First-principles data

tetragonal GaAu₂Y₃ (space group P4/mmm, no. 123) by DFT-PBEsol (remark: without LO-TO splitting) → ω_max(Γ) 166 cm^-1
tetragonal BiZn₄CsAs₂ (space group P4/mmm, no. 123), +2% uniaxial strain along [001] by HISS (remark: without LO-TO splitting) → ω_max(Γ) 224 cm^-1
hexagonal MoWTa₂P₄ (space group P6̄m2, no. 187) by SevenNet-l3i5 (machine-learned potential) (remark: without LO-TO splitting) → ω_max(Γ) 441 cm^-1
tetragonal CuLaGe₃ (space group I4mm, no. 107) by PET-OMat-S (machine-learned potential) (remark: without LO-TO splitting) → ω_max(Γ) 224 cm^-1
tetragonal Co₅Ag₂ (space group I4/mmm, no. 139) by DFT-r2SCAN (remark: doubtful: it relaxed to a cell whose proportions differ from the given one's by over 8%; without LO-TO splitting) → ω_max(Γ) 249 cm^-1
hexagonal Al₃NP₂ (space group P6₃mc, no. 186), at 5 GPa by DFT-r2SCAN (remark: without LO-TO splitting) → ω_max(Γ) 782 cm^-1
IrPtNi2Si2 (space group P4mm) by SevenNet-l3i5 (machine-learned potential) (remark: without LO-TO splitting) → ω_max(Γ) 453 cm^-1
Heusler Ni₂MgSb by DFT-PBEsol (remark: without LO-TO splitting) → ω_max(Γ) 284 cm^-1
tetragonal SnSe₂ (space group I4̄2d, no. 122), -1.5% uniaxial strain along [110] by DFT-r2SCAN (remark: without LO-TO splitting) → ω_max(Γ) 243 cm^-1
tetragonal SnAlMn (space group I4mm, no. 107) by DFT (LDA) (remark: without LO-TO splitting) → ω_max(Γ) 372 cm^-1
tetragonal NbTiO₄ (space group I4̄m2, no. 119), +2% uniaxial strain along [001], other dimensions held by SevenNet-0 (machine-learned potential) (remark: without LO-TO splitting) → ω_max(Γ) 452 cm^-1
trigonal Zn₃Pb₃Se₅Te (space group P3m1, no. 156) by DFT-r2SCAN (remark: without LO-TO splitting) → ω_max(Γ) 206 cm^-1
hexagonal Pt₃SnGe₂ (space group P6/mmm, no. 191), on the lattice of SnCo3Ge2 by DFT-HSE06 (remark: without LO-TO splitting) → ω_max(Γ) 388 cm^-1
V2Al3 (space group C2/m), +1% uniaxial strain along [001] by PET-OMAD-S (machine-learned potential) (remark: without LO-TO splitting) → ω_max(Γ) 357 cm^-1
tetragonal Zn₂CuAg (space group I4/mmm, no. 139) by DFT-PBEsol (remark: without LO-TO splitting) → ω_max(Γ) 200 cm^-1
hexagonal VCaB₄ (space group P6/mmm, no. 191) by SevenNet-0 (machine-learned potential) (remark: without LO-TO splitting) → ω_max(Γ) 737 cm^-1